Calculated properties

crystal & space group & theory & remark & ΔH$_{f}$ [eV atom⁻¹] \\
\hline
Sc$_{2}$Al$_{2}$AsS$_{3}$ & Imm2 & DFT (LDA) & - & -1.27 \\
GaAl$_{2}$PSb$_{2}$ & P3m1 & MS2 & doubtful: it includes the strain energy of another functional's geometry & -0.22 \\
Pb$_{2}$CdSnSe$_{4}$ (lead cadmium tin selenide) & R3m & PET-OMat-S (machine-learned potential) & - & -0.51 \\
2H-AuAlO$_{2}$ & - & DFT (PBEsol) & - & -1.98 \\
In$_{2}$Al$_{2}$PAs$_{3}$ & Cm & hybrid DFT (HSE06) & - & -0.49 \\
SrCa$_{2}$F$_{6}$ (strontium calcium fluoride) & P-31m & DFT (r2SCAN) & - & -4.13 \\
MgCdSSe & Pmc21 & DFT (PBEsol) & - & -0.96 \\
Zr-Nb-Ag compound Zr$_{3}$NbAg$_{2}$ & P4/mmm & MACE-MPA-0 (machine-learned potential) & - & -0.02 \\
Ca-La-Pd-Pt compound Ca$_{2}$La$_{4}$PdPt$_{5}$ & I4/mmm & r2SCAN+SOC & doubtful: it includes the strain energy of another functional's geometry & -1.00 \\
Nb-Ni compound NbNi$_{2}$ & Cmcm & MACE-MPA-0 (machine-learned potential) & - & -0.26 \\
Zn-Ni-Ga compound ZnNi$_{2}$Ga & P4/mmm & TM & - & -0.39 \\
Al$_{4}$PAs$_{2}$Sb & I-42m & PET-OMat-S (machine-learned potential) & - & -0.41 \\